{"formula": "α-CTa2", "sg": "P-3m1", "xc": "r2SCAN", "near-Fermi-level density of states (DOS, window half-width ≈ 0.4 eV) [states/eV per atom]": 0.231}
{"formula": "yttrium hafnium antimonide YHfSb", "sg": "No. 129", "case": "neutral Hf vacancy (V_Hf), calculated in a cell of 24 atoms", "xc": "MS-B86bl", "near-Fermi-level density of states (DOS, window half-width ≈ 0.4 eV) [states/eV per atom]": 0.769}
{"formula": "Hf3Zr2C2N3", "sg": "I4mm", "case": "(110) surface, 9.1 Å film", "xc": "HSE06", "near-Fermi-level density of states (DOS, window half-width ≈ 0.2 eV) [states/eV per atom]": 0.159}
{"formula": "strontium niobium nitride Sr2NbN3", "sg": "No. 15", "case": "(001) slab, 18.7 Å thin film", "xc": "HSE06", "E_vac − E_VBM [eV]": 4.58}